Simulation summary

* magnesium aluminium oxide (Fd-3m), spinel, [100] tension, all other stress components relaxed: r2SCAN distance between the Al-O neighbours that the load stretches most (at 12.5% tensile strain) 2.092 Å, distance between the Al-O neighbours that the load stretches most (at 15% tensile strain) 2.143 Å
* cubic yttrium sesquioxide (Ia-3), vanadium on the Y site, 6-fold O-coordinated Y site, mean distance 2.28 Å, total magnetic moment 2 μB for q = 0 and 3 μB for q = -1: HISS + one-dimensional multiphonon theory with HSE06 coupling (remark: such values missed their lab check badly, and real capture can be far faster) direct multiphonon capture cross-section at 300 K (electron capture at charge 0) 1.2e-15 cm²